{"formula": "MgNi4Al3", "sg": "R-3m", "xc": "r2SCAN", "resistivity times mean free path along worst axis [×10⁻¹⁶ Ω m²]": 9.44}